Computed values

1. CdI2-type silicon(IV) sulfide, at 8 GPa: HSE06+D3 calculated direct gap Eg,dir 2.910 eV, mh* (harmonic average over directions) 0.464 m₀
2. Mg2ZnAl in P63/mmc: r2SCAN volume per atom 18.9 Å3/atom